{"formula": "PbSn", "sg": "R-3m", "case": "In substituting for Pb, 1 in 16", "xc": "GGA-PBEsol", "substitution energy E_sub [eV]": -0.1}
{"formula": "AgBiCrMoO8", "sg": "I-4, no. 82", "xc": "MACE-MPA-0 (machine-learned potential)", "V/N [Å^3/atom]": 14}
{"formula": "PtPb(10-10) slab", "sg": "P6_3/mmc, no. 194", "case": "film 14.9 angstroms in thickness", "xc": "GGA-PBEsol", "density of states within about 0.2 eV of the Fermi energy [states/eV per atom]": 0.561}
{"formula": "ordered Ge0.4Si0.6(100) slab", "sg": "C2/m, no. 12", "case": "17.1 Å film with H-terminated surfaces", "xc": "PET-OMat-S (machine-learned potential)", "surface energy γ relative to the bulk crystal and gas-phase H2 [J/m²]": 0.230}
{"formula": "indium(III) telluride", "sg": "R-3m, no. 166", "case": "two-dimensional (2D) nanosheet, 1 layer thick", "xc": "PBE+D3(BJ)", "mean NN distance [Å]": 2.929, "thickness between the outermost atoms [Å]": 7.067, "cell parameter a [Å]": 4.202}
{"formula": "GeSi2O6", "sg": "C2, no. 5", "case": "neutral O vacancy (VO) (site 3 of 3), 36-atom cell, chemical potentials of the pure elements", "xc": "GGA-PBE", "remark": "doubtful: it includes the strain energy of another functional's geometry", "ΔEf [eV]": 3.9}
{"formula": "NbPt2Si3", "sg": "Pmc2_1, no. 26", "case": "neutral Pt vacancy (VPt) (10-fold site), 24-atom cell, chemical potentials of the pure elements", "xc": "LDA", "remark": "doubtful: it includes the strain energy of another functional's geometry", "ΔEf [eV]": 2.8}
{"formula": "CaF2", "sg": "Pnma", "case": "In substituting for Ca, 1 in 8", "xc": "GGA-PBE", "total spin moment ms of the cell [μB]": 1, "max. atomic spin moment ms [μB]": 0.485}
{"formula": "InGa2Al3N6", "sg": "Pm, no. 6", "case": "neutral Al vacancy (VAl) (site 2 of 3), periodic cell with 24 atoms", "xc": "LDA", "remark": "doubtful: the moment doesn't fit the electron count, so bands are partly filled on this k-mesh", "total spin moment ms of the cell [μB]": 2.414, "max. atomic spin moment ms [μB]": 0.239}
{"formula": "Bi3SbTe6", "sg": "Pm, no. 6", "case": "two-dimensional (2D) nanosheet, 1 layer thick", "xc": "LDA", "E_vac − E_VBM [eV]": 5.4}
{"formula": "ordered Mg0.25Zn0.75O(11-20) slab", "sg": "P3m1, no. 156", "case": "film 4.9 angstroms in thickness", "xc": "GGA-PBEsol", "E_vac − E_CBM [eV]": 4.0}
{"formula": "vanadium(III) oxychloride", "sg": "Pmmn, no. 59", "case": "two-dimensional (2D) nanosheet, 1 layer thick", "xc": "r2SCAN+rVV10", "max. atomic spin moment ms [μB]": 1.870}
{"formula": "sphalerite-type cadmium telluride", "xc": "GGA-PBEsol", "longitudinal sound speed in the polycrystalline material [km/s]": 3.209, "transverse wave speed cT in a polycrystalline solid [km/s]": 1.544, "ΘD (elastic) [K]": 159.2, "lab value": "longitudinal speed of sound = 3.08 km/s, transverse speed of sound = 1.7 km/s (zincblende, 300 K), Debye temperature = 160 K (calorimetric, limit T to 0 K)"}
{"formula": "ZrTa2C3", "sg": "Immm, no. 71", "case": "neutral C vacancy (VC) (site 2 of 2), 30-atom cell, chemical potentials of the pure elements", "xc": "PET-OMAD-S (machine-learned potential)", "ΔEf [eV]": 0.9}
{"formula": "L12 MnNi3(111) slab", "sg": "Pm-3m, no. 221", "case": "film 8.1 angstroms in thickness", "xc": "GGA-PBEsol", "surface formation energy [J/m²]": 2.4}
{"formula": "ferroelectric lithium tantalate(11-20) slab", "case": "film 7.7 angstroms in thickness", "xc": "GGA-PBEsol", "surface formation energy [J/m²]": 1.5}
{"formula": "t-tellurium(0001) slab", "case": "film 6.0 angstroms in thickness", "xc": "PET-MAD-S 1.6 (machine-learned potential)", "surface formation energy [J/m²]": 0.3}
{"formula": "boron antimonide(110) slab", "sg": "F-43m, no. 216", "case": "film 9.2 angstroms in thickness", "xc": "r²SCAN", "E_vac − E_CBM [eV]": 4.5}
{"formula": "1T-SnSSe", "case": "two-dimensional (2D) nanosheet, 1 layer thick", "xc": "r2SCAN+rVV10", "remark": "doubtful", "E_vac − E_VBM [eV]": 6.3}
{"formula": "silicon-I(111) slab", "case": "9.4 Å film with H-terminated surfaces", "xc": "LAK", "E_vac − E_CBM [eV]": 3.4}
{"formula": "δ-tungsten mononitride", "sg": "P-6m2, no. 187", "case": "neutral N vacancy (VN), 36-atom simulation cell, W-rich chemical potentials", "xc": "GGA-PBE", "ΔEf [eV]": -0.6}
{"formula": "V2CO2", "sg": "I-4m2, no. 119", "case": "two-dimensional (2D) nanosheet, 2 monolayers", "xc": "PBE+D3(BJ)", "density of states within about 0.2 eV of the Fermi energy [states/eV per atom]": 0.769, "spin polarization P close to the Fermi level [%]": 47.91, "max. atomic spin moment ms [μB]": 0.416}
{"formula": "LaPdPt4", "sg": "Cmmm, no. 65", "xc": "PET-OMat-S (machine-learned potential)", "arithmetic mean of the Voigt and Reuss shear moduli [GPa]": 66.62, "VRH Young's modulus [GPa]": 175.8, "maximum zone-centre phonon frequency ω_max of the modelled cell [cm-1]": 234.5, "ΔE_mix vs. P6/mmm LaPd5 and P6/mmm LaPt5 [meV/atom]": 6.100, "Poisson's ratio (Voigt–Reuss–Hill average)": 0.320, "longitudinal sound speed in the polycrystalline material [km/s]": 4.094}
{"formula": "YCoGa5", "sg": "P4/mmm", "case": "Zr substituting for Y, 1 in 4", "xc": "GGA-PBEsol", "remark": "doubtful: it includes the strain energy of another functional's geometry", "substitution energy E_sub [eV]": 0.3}